DFT results

r2SCAN+rVV10 gives tetragonal (P4mm) BaTiO3(001) sandwiched between short-circuited Ag(001) electrodes (17 cation planes thick, ending in BaO, fcc Ag strained to fit the film, abrupt single-domain model, planes counted from the interface that the polarization points away from) (remark: not checked against measurements) a mean cation Bader charge q_Bader in cation plane 7 of 1.56 e, a mean cation Bader charge q_Bader in cation plane 8 of 2.30 e, a mean cation Bader charge q_Bader in cation plane 9 of 1.56 e, a mean cation Bader charge q_Bader in cation plane 10 of 2.30 e, a mean cation Bader charge q_Bader in cation plane 11 of 1.56 e and a mean cation Bader charge q_Bader in cation plane 12 of 2.30 e. r2SCAN+rVV10 gives a shorted capacitor of wurtzite AlN (0001) between Ir(001) electrodes (8 cation planes thick, fcc Ir strained to fit the film, abrupt single-domain model, planes counted from the interface that the polarization points away from) (remark: not checked against measurements) a mean cation Bader charge q_Bader in cation plane 7 of 2.39 e and a mean cation Bader charge q_Bader in cation plane 8 of 2.32 e. r2SCAN+rVV10 predicts that a short-circuited capacitor of tetragonal P4mm KNbO3(001) with TiC(001) electrodes (16 cation planes thick, ending in NbO2 below and KO above, rock-salt TiC strained to fit the film, abrupt single-domain model, polarized away from the top interface, planes counted from the interface that the polarization points away from) (remark: not checked against measurements; the electrode is strained by up to 8.1%) has a mean cation Bader charge q_Bader in cation plane 7 of 0.83 e, a mean cation Bader charge q_Bader in cation plane 8 of 2.87 e, a mean cation Bader charge q_Bader in cation plane 9 of 0.83 e, a mean cation Bader charge q_Bader in cation plane 10 of 2.87 e, a mean cation Bader charge q_Bader in cation plane 11 of 0.83 e and a mean cation Bader charge q_Bader in cation plane 12 of 2.86 e. r2SCAN+rVV10 predicts that a wurtzite-phase AlN (0001) layer between two grounded Co-terminated CoSi2 (001) contacts (8 cation planes thick, fluorite-type CoSi2 strained to fit the film, abrupt single-domain model, planes counted from the interface that the polarization points away from) (remark: not checked against measurements; an electrode reconstructed) has a mean cation Bader charge q_Bader in cation plane 7 of 2.40 e and a mean cation Bader charge q_Bader in cation plane 8 of 2.28 e. r2SCAN+rVV10 predicts that tetragonal (P4mm) KNbO3(001) sandwiched between short-circuited Ir(001) electrodes (17 cation planes thick, ending in NbO2, fcc Ir strained to fit the film, abrupt single-domain model, planes counted from the interface that the polarization points away from) (remark: not checked against measurements) has a mean cation Bader charge q_Bader in cation plane 7 of 2.86 e, a mean cation Bader charge q_Bader in cation plane 8 of 0.83 e, a mean cation Bader charge q_Bader in cation plane 9 of 2.86 e, a mean cation Bader charge q_Bader in cation plane 10 of 0.83 e, a mean cation Bader charge q_Bader in cation plane 11 of 2.86 e and a mean cation Bader charge q_Bader in cation plane 12 of 0.83 e. r2SCAN+rVV10 predicts that a short-circuited Mo(110)/wurtzite Al0.75Sc0.25N(0001)/Mo(110) capacitor (8 cation planes thick, ordered alloy with zigzag chains of the rarer cation, bcc Mo strained to fit the film, abrupt single-domain model, planes counted from the interface that the polarization points away from) (remark: not checked against measurements; the electrode is strained by up to 6.3%) has a mean cation Bader charge q_Bader in cation plane 7 of 2.26 e and a mean cation Bader charge q_Bader in cation plane 8 of 2.05 e. r2SCAN+rVV10 gives (001)-oriented polar orthorhombic HfO2 (space group Pca2_1) between short-circuited boron-terminated TiB2(0001) electrodes (ferroelectric thickness 8 cation layers, mismatch strain applied to AlB2-type TiB2, abrupt junctions, one domain, P referred to centrosymmetric cubic fluorite, layer 1 next to the electrode that P points away from) (remark: not checked against measurements) a mean cation Bader charge q_Bader in cation plane 7 of 2.65 e and a mean cation Bader charge q_Bader in cation plane 8 of 2.47 e. r2SCAN+rVV10 predicts that a shorted capacitor of wurtzite AlN (0001) between C-ended TiC(111) electrodes (8 cation planes thick, rock-salt TiC strained to fit the film, abrupt single-domain model, planes counted from the interface that the polarization points away from) (remark: not checked against measurements) has a mean cation Bader charge q_Bader in cation plane 7 of 2.40 e and a mean cation Bader charge q_Bader in cation plane 8 of 2.38 e. r2SCAN+rVV10 predicts that a short-circuited Pt(111)/wurtzite Al0.67Sc0.33N(0001)/Pt(111) capacitor (8 cation planes thick, ordered alloy with zigzag chains of the rarer cation, fcc Pt strained to fit the film, abrupt single-domain model, with Al in place of all the outermost cations at its top interface, polarized toward the top interface, planes counted from the interface that the polarization points away from) (remark: not checked against measurements) has a mean cation Bader charge q_Bader in cation plane 7 of 2.23 e and a mean cation Bader charge q_Bader in cation plane 8 of 2.34 e. r2SCAN+rVV10 predicts that (001)-oriented polar orthorhombic Hf0.5Zr0.5O2 (space group Pca2_1) between short-circuited nitrogen-terminated NbN(111) electrodes (8 cation planes thick, ordered alloy, rock-salt NbN strained to fit the film, abrupt single-domain model, polarization counted from cubic fluorite, planes counted from the interface that the polarization points away from) (remark: not checked against measurements; an electrode reconstructed) has a mean cation Bader charge q_Bader in cation plane 7 of 2.67 e and a mean cation Bader charge q_Bader in cation plane 8 of 2.60 e. r2SCAN+rVV10 predicts that (001)-oriented polar orthorhombic HfO2 (space group Pca2_1) between short-circuited tungsten-terminated WN(0001) electrodes (ferroelectric thickness 8 cation layers, mismatch strain applied to NiAs-type WN, abrupt junctions, one domain, P referred to centrosymmetric cubic fluorite, layer 1 next to the electrode that P points away from) (remark: not checked against measurements; the electrode is strained by up to 6.7%) has a mean cation Bader charge q_Bader in cation plane 7 of 2.65 e and a mean cation Bader charge q_Bader in cation plane 8 of 2.30 e. r2SCAN+rVV10 predicts that a wurtzite-phase Al0.67Sc0.33N (0001) layer between two grounded Ta-terminated TaC (111) contacts (single-domain ordered alloy film of 8 cation planes, less abundant cation in zigzag chains, atomically sharp contacts to rock-salt TaC strained to the film, first plane at the interface P points away from) (remark: not checked against measurements) has a mean cation Bader charge q_Bader in cation plane 7 of 2.22 e and a mean cation Bader charge q_Bader in cation plane 8 of 1.72 e. r2SCAN+rVV10 gives a tetragonal BaTiO3(001) film (space group P4mm) between two short-circuited LaO-terminated LaNiO3(001) electrodes (17 cation planes thick, ending in TiO2, cubic perovskite LaNiO3 strained to fit the film, abrupt single-domain model, planes counted from the interface that the polarization points away from) (remark: not checked against measurements) a mean cation Bader charge q_Bader in cation plane 7 of 2.30 e, a mean cation Bader charge q_Bader in cation plane 8 of 1.56 e, a mean cation Bader charge q_Bader in cation plane 9 of 2.30 e, a mean cation Bader charge q_Bader in cation plane 10 of 1.56 e, a mean cation Bader charge q_Bader in cation plane 11 of 2.30 e and a mean cation Bader charge q_Bader in cation plane 12 of 1.56 e.